dangling bond on an N atom bonded to two Si and one Al, near Si3N4/polar-Al0.25Ga0.75N interfaces, 1.1 Å into the amorphous Si3N4 from interface 1, the metal face, (0001), of Al0.25Ga0.75N against Si3N4; HSE (remark: one site in one model; the carrier is trapped on other atoms nearby; this method missed its lab check); optical (vertical) defect level for charge 0 → -1, referenced to the valence band edge of Al0.25Ga0.75N 1.98 eV; E_relax after vertical transition (0 → -1) 0.75 eV; optical (vertical) defect level for charge -1 → 0, referenced to the valence band edge of Al0.25Ga0.75N 0.70 eV; E_relax after vertical transition (-1 → 0) 0.53 eV; mass-weighted atomic displacement on charge capture or emission, ΔQ (0/-1) 1.3 amu^½ Å
near-interface N vacancy in Al2O3/Al0.25Ga0.75N(0001), 1.5 Å into the Al0.25Ga0.75N from interface 1, the Ga face, (0001), of Al0.25Ga0.75N against Al2O3, at a site bonded to 1 Al + 3 Ga; HSE (remark: one site in one model; a metastable level; this method missed its lab check; includes rebonding); optical (vertical) defect level for charge 0 → -1, referenced to the valence band edge of Al0.25Ga0.75N 4.26 eV; E_relax after vertical transition (0 → -1) 0.93 eV; optical (vertical) defect level for charge -1 → 0, referenced to the valence band edge of Al0.25Ga0.75N 2.36 eV; E_relax after vertical transition (-1 → 0) 0.97 eV; mass-weighted atomic displacement on charge capture or emission, ΔQ (0/-1) 3.3 amu^½ Å